{"compound": "hexagonal MoTe₂", "method": "DFT (LDA)", "lowest optical phonon frequency at Γ (imaginary shown as negative) [cm⁻¹]": 29.15}
{"compound": "Sn₂GeSiO₈", "space_group": "R3m", "method": "MACE-MPA-0+D3(BJ) (machine-learned potential)", "lowest optical phonon frequency at Γ (imaginary shown as negative) [cm⁻¹]": -173.1}
{"compound": "TiLi₈GeO₈", "space_group": "Amm2", "method": "SevenNet-0 (machine-learned potential)", "lowest optical phonon frequency at Γ (imaginary shown as negative) [cm⁻¹]": 104.3}
{"compound": "ZrSSe", "system": "two-dimensional crystal", "method": "DFT-PBE", "lowest optical phonon frequency at Γ (imaginary shown as negative) [cm⁻¹]": 104.9}
{"compound": "zinc blende AlAs", "system": "under +4.5% shear between [110] and [001]", "experiment": "unstrained AlAs (sphalerite, F-43m): electronic permittivity = 8.16 (extrapolated to high frequency)", "method": "DFT-PBEsol", "lowest optical phonon frequency at Γ (imaginary shown as negative) [cm⁻¹]": 348.1, "one-third of the trace of the high-frequency dielectric tensor": 9.631}
{"compound": "indium gallium antimonide InGa₂Sb₃", "space_group": "I4̄m2", "system": "+1.2% (100) biaxial strain", "method": "PET-OMAD-S+D3(BJ) (machine-learned potential)", "lowest optical phonon frequency at Γ (imaginary shown as negative) [cm⁻¹]": 39.34}
{"compound": "Ca3PbF8", "space_group": "P4/mmm", "method": "DFT-PBE", "lowest optical phonon frequency at Γ (imaginary shown as negative) [cm⁻¹]": 58.80, "one-third of the trace of the high-frequency dielectric tensor": 2.548, "long-wavelength refractive index n_∞ averaged over polarisation directions": 1.596, "birefringence (n_e − n_o)": -0.019}
{"compound": "InGaAlP3", "space_group": "P3m1", "method": "GFN1-xTB (tight binding)", "lowest optical phonon frequency at Γ (imaginary shown as negative) [cm⁻¹]": 35.33}
{"compound": "D03-ordered AlFe₃", "method": "MACE-MPA-0 (machine-learned potential)", "lowest optical phonon frequency at Γ (imaginary shown as negative) [cm⁻¹]": 192.8}
{"compound": "magnesium zinc oxide MgZnO₂", "space_group": "R3̄m", "system": "-1.5% (0001) biaxial strain, out-of-plane dimension fixed", "method": "rigid-ion Morse (force field)", "lowest optical phonon frequency at Γ (imaginary shown as negative) [cm⁻¹]": 214.0}
{"compound": "PtAu", "space_group": "P-6m2", "method": "DFT-PBE", "lowest optical phonon frequency at Γ (imaginary shown as negative) [cm⁻¹]": 33.54}
{"compound": "ZrTiMoC", "space_group": "P-6m2", "method": "PET-OMat-S (machine-learned potential)", "lowest optical phonon frequency at Γ (imaginary shown as negative) [cm⁻¹]": -70.34}